DFT results

Task: estimate the r2SCAN meta-GGA result for GaInZnO₄ in R3m.
Answer: shear modulus 63.5 GPa, modulus of elasticity in tension 170 GPa, Poisson's ratio σ 0.34, mass density 6.39 g/cm³, bulk modulus B 181 GPa and universal anisotropic index 0.12
In experiments on GaInZnO4 (R-3m), the density is 6.1 g/cm³ (single crystal, epitaxial film, X-ray reflectivity).

Task: estimate the r2SCAN meta-GGA result for SnGaMg₁₄ in P4/mmm.
Answer: closest Mg–Ga contact distance 3.08 angstrom, Mg–Mg nearest-neighbor distance 3.09 angstrom and closest Mg–Sn contact distance 3.13 angstrom